Simulation summary

We ran HISS on a Si vacancy near the interface of SiO2 on Si0.75Ge0.25(001) strained to Si (4.8 Å into the Si0.75Ge0.25 from interface 2, at a site bonded to 1 Ge + 3 Si) (remark: one site in one model; one charge is only metastable; a nearby site is lower; a lower state of another sort isn't counted; includes a wider rearrangement of the stack; the same calculation in HSE06 missed its lab check) and found that its transition level above valence band of Si0.75Ge0.25 (-1/-2) is 1.29 eV.